Simulation summary

## GaAl3P2Sb2 in R3m
SevenNet-0 (machine-learned potential) results
average volume per atom: 25.1 Å³/atom

## orthorhombic Cd2Zn2STe3 in Pmm2
DFT-LDA results
remark: doubtful: it includes the strain energy of another functional's geometry
ΔH_f: -0.42 eV atom⁻¹

## hexagonal Y3RuAl3Sn2 in P-62m
HISS results
calculated bandgap energy: 0.00 eV

## orthorhombic ScTiRh4Ge4 in Cmmm
GGA-PBEsol results
DOS within ~0.4 eV of E_F: 0.574 states/eV per atom
Hill-averaged shear modulus G_H: 50.52 GPa
VRH Young's modulus: 137.4 GPa
maximum phonon frequency at Γ (simulation cell): 340.6 cm-1
E_mix (ref. ScRh2Ge2 and TiRh2Ge2, both I4/mmm): 1.374 meV atom⁻¹
ν_VRH: 0.360

## trigonal PdAuIn2 in P-3m1
WC results
calculated bandgap energy: 0.00 eV

## Au2CuAl3 in P-3m1
GGA-PBEsol results
calculated bandgap energy: 0.00 eV

## tetragonal CdZnGeSe4 in I-4, +2.4% uniaxial strain along [100], other dimensions held
r2SCAN meta-GGA results
remark: without LO-TO splitting
top zone-centre optical mode: 275 cm-1

## tetragonal TaTi2W3 in P4/mmm
r2SCAN meta-GGA results
DOS within ~0.2 eV of E_F: 1.287 states/eV per atom
Drude plasma energy ħω_p averaged over directions: 7.385 eV
ω_p (basal plane): 7.652 eV
c-axis Drude plasma frequency: 6.819 eV
ρ_0λ averaged over transport directions: 4.993 10⁻¹⁶ Ω m²
bulk resistivity × MFP, basal plane: 4.538 10⁻¹⁶ Ω m²